| compound | symmetry | method | result |
|---|---|---|---|
| orthorhombic lithium orthoniobate | Imm2 | PBEsol | mass per unit volume 1.965 g/cm3; mean nearest-neighbour distance 1.864 angstrom; unit-cell edge length a 5.768 angstrom; lattice constant b 6.848 angstrom; lattice constant c 7.605 angstrom; mean first-shell distance ⟨R⟩ for the Li site 1.946 angstrom |
| tetragonal CsKNa₂Te₂ | P4mm | r2SCAN | mass per unit volume 3.434 g/cm3; mean nearest-neighbour distance 3.356 angstrom; unit-cell edge length a 5.198 angstrom; lattice constant c 8.466 angstrom; mean bond length between the Te site and its 4 nearest neighbours 3.144 angstrom |
| TiZrCN | R3m | r2SCAN | mass per unit volume 6.115 g/cm3; mean nearest-neighbour distance 2.212 angstrom; unit-cell edge length a 3.168 angstrom; lattice constant c 15.48 angstrom; mean bond length between the Ti site and its 6 nearest neighbours 2.194 angstrom |
| orthorhombic SrSnS₃ | Pnma | r2SCAN | mass per unit volume 4.210 g/cm3; mean nearest-neighbour distance 2.646 angstrom; unit-cell edge length a 7.158 angstrom; lattice constant b 9.771 angstrom; lattice constant c 6.823 angstrom; mean bond length between the Sr site and its 6 nearest neighbours 3.035 angstrom |
| orthorhombic C₃Si | Pmma | r2SCAN | mass per unit volume 3.318 g/cm3; mean nearest-neighbour distance 1.693 angstrom; unit-cell edge length a 2.804 angstrom; lattice constant b 2.816 angstrom; lattice constant c 8.127 angstrom; mean bond length between the C site and its 4 nearest neighbours 1.709 angstrom |
| cubic MoIrGe | F4̄3m | r2SCAN | mass per unit volume 11.66 g/cm3; mean nearest-neighbour distance 2.555 angstrom; unit-cell edge length a 5.902 angstrom; mean bond length between the Mo site and its 4 nearest neighbours 2.555 angstrom |
| tetragonal Zn₂SnPbSb₄ | I4̄ | r2SCAN | mass per unit volume 6.070 g/cm3; mean nearest-neighbour distance 2.702 angstrom; unit-cell edge length a 6.350 angstrom; lattice constant c 12.81 angstrom; average distance from Sn to its 4 nearest neighbors 2.840 angstrom; average distance from Pb to its 4 nearest neighbors 2.916 angstrom |
| cubic TaInF₆ | Fm3̄m | HSE06 | mass per unit volume 3.189 g/cm3; mean nearest-neighbour distance 2.021 angstrom; unit-cell edge length a 9.485 angstrom |
| trigonal SrSn₂Te₃ | P3̄m1 | r2SCAN | mass per unit volume 5.679 g/cm3; mean nearest-neighbour distance 3.236 angstrom; unit-cell edge length a 4.594 angstrom; lattice constant c 11.32 angstrom; mean bond length between the Sr site and its 6 nearest neighbours 3.330 angstrom |
| CaHSCl | P63mc | r2SCAN | mass per unit volume 1.884 g/cm3; mean nearest-neighbour distance 2.072 angstrom; unit-cell edge length a 4.240 angstrom; lattice constant c 12.29 angstrom; mean bond length between the Ca site and its 6 nearest neighbours 2.807 angstrom |
| MgZn2S3 | Imm2 | r2SCAN | mass per unit volume 3.379 g/cm3; mean nearest-neighbour distance 2.352 angstrom; unit-cell edge length a 3.870 angstrom; lattice constant b 11.63 angstrom; lattice constant c 5.488 angstrom; mean bond length between the S site and its 4 nearest neighbours 2.374 angstrom |
| orthorhombic Nb₃CN₂ | Amm2 | r2SCAN | mass per unit volume 7.525 g/cm3; mean nearest-neighbour distance 2.094 angstrom; unit-cell edge length a 2.925 angstrom; lattice constant b 9.212 angstrom; lattice constant c 5.221 angstrom; mean first-shell distance ⟨R⟩ for the Nb site 2.162 angstrom |